Computed values

Calculations on monoclinic La6As3PSe2 (space group C2/m, no. 12) with r2SCAN+rVV10 yield a volume of 28.7 Å³ per atom.
Calculations on Ra2LuAg5S6 (space group C2/m) with DFT (r2SCAN) yield a volume of 23.7 Å³ per atom.
Calculations on orthorhombic Sn3CoFe2 (space group Cmmm, no. 65) with DFT (r2SCAN) yield a volume of 18.2 Å³ per atom.
With DFT (r2SCAN), we obtain for tetragonal AlGa4Zn3Ca2 (space group P-4m2, no. 115) a volume of 18.9 Å³ per atom.
Calculations on Ti3Mn (space group Immm) with DFT (r2SCAN) yield a volume of 15.2 Å³ per atom.
Calculations on SrY4Rh5 (space group P4/mmm) with DFT (r2SCAN) yield a volume of 20.6 Å³ per atom.
With DFT (r2SCAN), we obtain for LaAu3Ge2 (space group C2/m) a volume of 20.8 Å³ per atom.
Calculations on hexagonal Ga3RhY8 (space group P63mc, no. 186) with DFT (r2SCAN) yield a volume of 25.8 Å³ per atom.
With DFT (r2SCAN), we obtain for rhombohedral Ga3Rh4Mn (space group R-3m, no. 166) a volume of 13.6 Å³ per atom.
With DFT (r2SCAN), we obtain for orthorhombic Zn2AuAg4 (space group Pbam, no. 55) a volume of 16.9 Å³ per atom.
Calculations on Cu2ZrTeSeS (space group C2/m) with DFT (r2SCAN) yield a volume of 22.0 Å³ per atom.
With DFT (r2SCAN), we obtain for NbNi2B2 (space group I4/mmm) a volume of 9.7 Å³ per atom.
With DFT (r2SCAN), we obtain for cubic Zn16Cu7Hf6 (space group Fm-3m, no. 225) a volume of 14.6 Å³ per atom.
With r2SCAN+rVV10, we obtain for rhombohedral La8Sb3Te4Se (space group R-3m, no. 166) a volume of 33.5 Å³ per atom.
With DFT (r2SCAN), we obtain for tetragonal Am2RaFr2O7 (space group I4/mmm, no. 139) a volume of 19.4 Å³ per atom.
Calculations on triclinic C7H12NO5P (space group P-1, no. 2) with r2SCAN+rVV10 yield a volume of 8.6 Å³ per atom.